First-principles data

According to B3LYP-D4/C-PCM with no outer waters, aqueous [Al(C2H5O7P2)(H2O)4] (octahedral, singlet, ligand bound by 2 phosphoryl O, protonated at alcohol O and phosphoryl O; ligand, in any protonation state: 1-hydroxyethane-1,1-diphosphonate) has a highest harmonic frequency of 3810 cm^-1.
At the B3LYP-D4/C-PCM with no outer waters level, C6H8N3O2⁻ in aqueous solution (singlet, protonated at ring N; ligand, in any protonation state: L-histidinate) shows a highest harmonic frequency of 3564 cm^-1.
At the B3LYP-D4/C-PCM with no outer waters level, aqueous [HfF(OH)(H2O)5]²⁺ (distorted pentagonal bipyramidal, singlet) shows a highest harmonic frequency of 3838 cm^-1.
According to B3LYP-D4/C-PCM with no outer waters, the neutral complex [Ta(SO3)(OH)3(H2O)] in water (distorted octahedral, singlet, ligand bound by 2 O; ligand, in any protonation state: sulfite) has a highest harmonic frequency of 3810 cm^-1.
According to B3LYP-D4/C-PCM with no outer waters, Bi(C5H7O2)(H2O)6²⁺ (aq) (square antiprismatic, singlet, ligand bound by 2 carbonyl O; ligand, in any protonation state: acetylacetonate) has a highest harmonic frequency of 3836 cm^-1.
At the B3LYP-D4/C-PCM with no outer waters level, Co(C2H4O7P2)(H2O)3⁻ (aq) (octahedral, quintet, ligand bound by 1 alcohol O and 2 phosphoryl O, protonated at phosphoryl O; ligand, in any protonation state: 1-hydroxyethane-1,1-diphosphonate) (remark: a ligand is largely a radical, so the oxidation state is only formal) shows a highest harmonic frequency of 3829 cm^-1.
At the B3LYP-D4/C-PCM with no outer waters level, the neutral complex [Si(H3SiO4)2(OH)2] in water (tetrahedral, singlet, ligand bound by 2 O, protonated at O ×6; ligand, in any protonation state: silicate) shows a highest harmonic frequency of 3814 cm^-1.
At the B3LYP-D4/C-PCM with no outer waters level, the neutral complex [Ti(NH3)(OH)4] in water (singlet trigonal-bipyramidal complex) shows a highest harmonic frequency of 3812 cm^-1.